Computed values

Y₃Si (R3̄m) by rVV10 (remark: doubtful: it includes the strain energy of another functional's geometry) → E_f -0.11 eV/atom
Ta₂La₄O₁₁ (P1̄) by DFT (r2SCAN) → atomic volume 14.5 Å³/atom
FeBi3O7 (C2221) by AM05 (remark: not the ground state) → net magnetization 0.27 μ_B/atom
Al₄CoMnO₈ (F4̄3m) by r²SCAN+rVV10 (remark: not the ground state) → atomic volume 9.6 Å³/atom
CdMg₂S₂Te (Cmc2₁) by DFT (r2SCAN) → E_f -1.21 eV/atom
CdSn₄Se₂Te₃ (R3m) by MS1 (remark: doubtful: it includes the strain energy of another functional's geometry) → E_f -0.29 eV/atom
ordered Hf₀.₅Zr₀.₅NiGe (Pmn2₁) by DFT-PBEsol (remark: doubtful: the average over energy may be far from the value at the Fermi level itself, and can even change the other way) → DOS near EF (about ±0.4 eV) 0.440 states/eV per atom
Nb3B4 (Immm) by OFR2 → DOS near EF (about ±0.2 eV) 0.291 states/eV per atom
Ti2SnPtS8 (P3m1) by SCAN → effective mass of electrons 0.94 m_e
AlGa₄CuTe₈ (P4̄2m), uniaxially strained by +1.5% along [001] by DFT-PBEsol → optical absorption threshold at 10 per micron 1.508 eV, reflectance (589 nm) 37.88 %, refractive index at 589 nm 3.894, Im(ñ) at 589 nm 1.059, refractive index at 193 nm 1.232, Im(ñ) at 193 nm 2.274
ordered Y₃Sc₀.₅In₀.₅N₄ (C2/m) by DFT-PBEsol → atomic volume 13.7 Å³/atom
AuSr₈N₄ (R3̄m) by optPBE-vdW → DOS near EF (about ±0.4 eV) 0.271 states/eV per atom